{"formula": "PbCrS2", "sg": "P4/nmm", "xc": "DFT-r2SCAN", "D(E) averaged from about 0.2 eV below to about 0.2 eV above EF [states/eV per atom]": 0.119, "spin polarisation of the electronic states near the Fermi level [%]": 42.43, "maximum local spin moment [Bohr magnetons]": 3.637}
{"formula": "Hf4CoGa", "sg": "P4/mcc", "xc": "DFT-r2SCAN", "volume per atom [Å^3/atom]": 18.8}